Calculated properties

According to DFT (r2SCAN), Mg2SnF6 [P-31m, trigonal] has an incompressibility of 75 GPa.

At the DFT (r2SCAN) level, YPtB4 [I4/mmm, tetragonal] shows a shortest B–B bond length of 1.68 Å, a nearest-neighbour bond length d(Pt–B) of 2.21 Å and a nearest-neighbour bond length d(Y–B) of 2.85 Å.

At the DFT (r2SCAN) level, ScMgNi [Cmcm, orthorhombic] shows an average Bader charge of Sc of 1.45 e, an average Bader charge of Mg of 0.37 e and an average Bader charge of Ni of -1.81 e.

At the r²SCAN+rVV10 level, Mn2SeBr2 [R-3m, rhombohedral] shows a valence-band hole effective mass within the ab plane of 0.84 mₑ and an effective mass of holes in the c direction of 17 mₑ.

At the r²SCAN+rVV10 level, KCuPuTeS2 [P21/m, monoclinic] shows a Cu 3d PDOS at E_F (states/eV/Cu atom) of 0.14, a Pu 6d PDOS at E_F (states/eV/Pu atom) of 0.075, a Pu 5f PDOS at E_F (states/eV/Pu atom) of 1.81, a Te 5s PDOS at E_F (states/eV/Te atom) of 0.004, a Te 5p PDOS at E_F (states/eV/Te atom) of 0.27 and a S 3p PDOS at E_F (states/eV/S atom) of 0.040.

According to DFT (r2SCAN), LaYMn2Si2 [P4mm, tetragonal] has a largest magnetic moment from the spin density integrated over an atomic sphere of 3.60 μB and a relative energy of the lowest-lying non-altermagnetic spin structure (lowest altermagnet taken as zero) of -21 meV per magnetic atom.

According to DFT (r2SCAN), Ti2NbMo3 [Imma, orthorhombic] has a plasma frequency of 5.95 eV, a root mean square (RMS) electron velocity on the Fermi surface of 3.81 ×10⁵ m/s, a product of resistivity and mean free path of 5.97 ×10⁻¹⁶ Ω m², a minimum unscreened plasma frequency of 5.29 eV, a max. plasma freq. of 6.81 eV and a product of bulk resistivity and mean free path (ρ_0λ) along the optimal axis of 4.80 ×10⁻¹⁶ Ω m².

At the r²SCAN + SOC level, LiNbFeSi [F-43m, cubic] shows a spin-splitting energy ΔE (VB) of 0.00 meV, a valence-band spin-splitting strength α_v of 0.05 eV Å and a spin splitting Δ_CB of 0.00 meV.

At the DFT (r2SCAN) level, Pt2AuZn2 [P4/mbm, tetragonal] shows a bare intraband plasma frequency ħω_p of 6.74 eV, a lowest bare plasma energy over all polarisations of 6.55 eV, a plasmonic quality factor −ε_1/ε_2 at 633 nm of 0.58, an opaque-surface solar absorptance α_sol of 31 %, a luminous transmittance of a 10 nm thick film of 29 % and a spectral extent of optical hyperbolicity of 0.00 eV.

At the DFT (r2SCAN) level, YPaN2Se [I4mm, tetragonal] shows a conduction-band density-of-states effective mass of 1.7 mₑ, an effective conduction band density of states (300 K) of 5.5e+19 cm⁻³, an energy separation to the next conduction band of 0.17 eV, a hole eff. mass of 0.71 mₑ, a m_h* (DOS) of 1.8 mₑ and an effective DOS N_v (T = 300 K) of 6.2e+19 cm⁻³.

At the DFT (r2SCAN) level, La5Cu [P4/mmm] shows a R(450 nm) of 66 %, a R(550 nm) of 63 %, a R(633 nm) of 62 % and a R(650 nm) of 63 %.

According to DFT (r2SCAN), Y3Zn4Si4 [Immm, orthorhombic] has an Im ε_inter at ħω = 3 eV of 16 and an Im ε_inter at ħω = 5 eV of 11.

According to DFT (r2SCAN), Pd9Au2Bi [P4/mmm, tetragonal] has an average Bader charge of Pd of -0.05 e, an average Bader charge of Au of -0.16 e and an average Bader charge of Bi of 0.73 e.

According to DFT (r2SCAN), Y2Pd3Zn5 [C2/c, monoclinic] has a maximum ρλ over the transport axes of 29.6 ×10⁻¹⁶ Ω m².

According to r²SCAN+rVV10, SrPtH2Cl8 [P-1, triclinic] has an electron effective mass of 2.20 mₑ.

At the DFT (r2SCAN) level, K3TlP2O7 [C2221, orthorhombic] shows a mean atomic volume of 17 Å3/atom.